DFT results

compound  space group  system  theory  remark  result  measured
6H-SiC  P63mc  (11-20) surface  HSE06, as a correction to r2SCAN+rVV10  -  HSE06 depth of the valence band maximum below the vacuum level 6.49 eV; HSE06 electron affinity 3.57 eV  SiC (6H, P63mc): electron affinity = 3.8 eV; SiC (phase not stated): ionisation energy = 6.5 eV (approximate value)
Cs3Mg2ZnAs3 (001)  Pmmn  -  HSE06, as a correction to r2SCAN+rVV10  -  HSE06 depth of the valence band maximum below the vacuum level 1.45 eV; E_vac − E_CBM (HSE06, most stable face) 0.05 eV  -
BiNb6O10(AsO4)5 (001)  P-4  -  HSE06, as a correction to r2SCAN+rVV10  -  HSE06 depth of the valence band maximum below the vacuum level 10.47 eV; E_vac − E_CBM (HSE06, most stable face) 7.53 eV  -
Li3As4O12 (001)  P-1  -  HSE06, as a correction to r2SCAN+rVV10  -  HSE06 depth of the valence band maximum below the vacuum level 10.51 eV; E_vac − E_CBM (HSE06, most stable face) 6.01 eV  -
columbite-type NiV2O6  Pbcn  (010) surface  HSE06, as a correction to r2SCAN+U+rVV10  -  HSE06 depth of the valence band maximum below the vacuum level 8.75 eV; E_vac − E_CBM (HSE06, most stable face) 5.73 eV  -
RbTlPdI4 (010)  Pmmm  against: TiO2  HSE06, as a correction to r2SCAN+rVV10  about 0.5 eV more on a face of like energy  HSE06 depth of the valence band maximum below the vacuum level 5.62 eV; HSE06 electron affinity 4.01 eV  -
Na2Mo3F20  P-3  (0001) surface  HSE06, as a correction to r2SCAN+U+rVV10  -  HSE06 depth of the valence band maximum below the vacuum level 11.76 eV; E_vac − E_CBM (HSE06, most stable face) 7.91 eV  -
ZnNiF6 (01-12)  R-3  -  HSE06, as a correction to r2SCAN+rVV10  -  HSE06 depth of the valence band maximum below the vacuum level 11.62 eV; E_vac − E_CBM (HSE06, most stable face) 7.93 eV  -
mercury(II) metavanadate (201)  C2/m  -  HSE06, with the vacuum from r2SCAN+rVV10  -  HSE06 depth of the valence band maximum below the vacuum level 8.28 eV; E_vac − E_CBM (HSE06, most stable face) 4.93 eV  -
VBO4 (100)  I-4  -  HSE06, as a correction to r2SCAN+rVV10  -  HSE06 depth of the valence band maximum below the vacuum level 9.97 eV; E_vac − E_CBM (HSE06, most stable face) 5.43 eV  -
Ti3TaVO11 (001)  P21/m  -  HSE06, as a correction to r2SCAN+rVV10  -  HSE06 depth of the valence band maximum below the vacuum level 9.78 eV; E_vac − E_CBM (HSE06, most stable face) 7.63 eV  -
InPSe2S2 (110)  P1  -  HSE06, as a correction to r2SCAN+rVV10  from the mean of two unlike faces  HSE06 depth of the valence band maximum below the vacuum level 7.19 eV; HSE06 electron affinity 4.36 eV  -
RbH3C4O4Cl4 (001)  P-1  -  HSE06, as a correction to r2SCAN+rVV10  -  HSE06 depth of the valence band maximum below the vacuum level 8.01 eV; E_vac − E_CBM (HSE06, most stable face) 2.22 eV  -
LuYCu2O4 (10-14)  R-3m  against: GaAs  HSE06, as a correction to r2SCAN+rVV10  -  HSE06 depth of the valence band maximum below the vacuum level 5.33 eV; HSE06 electron affinity 1.35 eV  -
TlIn2(OH)F8·H2O (100)  P21/m  -  HSE06, as a correction to r2SCAN+rVV10  from the mean of two faces 0.6 eV apart; a learned potential puts a cut that couldn't be used 0.10 J/m² lower  HSE06 depth of the valence band maximum below the vacuum level 9.96 eV; E_vac − E_CBM (HSE06, most stable face) 5.81 eV  -
Ra2CdO3  C2/c  (10-1) surface  HSE06, as a correction to r2SCAN+rVV10  about 0.6 eV less on a face of like energy  HSE06 depth of the valence band maximum below the vacuum level 4.11 eV; E_vac − E_CBM (HSE06, most stable face) 1.14 eV  -
LaPaO4  I41/amd  (112) surface  HSE06, as a correction to r2SCAN  -  HSE06 depth of the valence band maximum below the vacuum level 7.00 eV; HSE06 electron affinity 2.47 eV  -
BaHfN2  P21/c  (100) surface  HSE06, as a correction to r2SCAN+rVV10  -  HSE06 depth of the valence band maximum below the vacuum level 2.21 eV; E_vac − E_CBM (HSE06, most stable face) -0.37 eV  -
wurtzite MgTe  P63mc  (10-10) surface, atoms: as cut, against: CdTe  HSE06, as a correction to r2SCAN+rVV10  -  HSE06 depth of the valence band maximum below the vacuum level 5.47 eV; HSE06 electron affinity 2.11 eV  -
Cs2PtTe2S (001)  P-1  against: water  HSE06, as a correction to r2SCAN+rVV10  -  HSE06 depth of the valence band maximum below the vacuum level 3.48 eV; HSE06 electron affinity 1.77 eV  -
Rb4Y2CdHfO8 (001)  Cmce  -  HSE06, as a correction to r2SCAN+rVV10  -  HSE06 depth of the valence band maximum below the vacuum level 1.66 eV; HSE06 electron affinity -2.75 eV  -
chalcopyrite CuBSe2 (110)  -  -  HSE06, as a correction to r2SCAN+rVV10  -  HSE06 depth of the valence band maximum below the vacuum level 5.37 eV; E_vac − E_CBM (HSE06, most stable face) 3.01 eV  -
ZnGa3As3Te (11-20)  R3m  against: TiO2  HSE06, as a correction to r2SCAN+rVV10  -  HSE06 depth of the valence band maximum below the vacuum level 5.31 eV; HSE06 electron affinity 4.16 eV  -
ordered Mg0.75Cd0.25Te0.75S0.25 (11-20)  R3m  against: water  HSE06, as a correction to r2SCAN+rVV10  -  HSE06 depth of the valence band maximum below the vacuum level 6.22 eV; HSE06 electron affinity 3.60 eV  -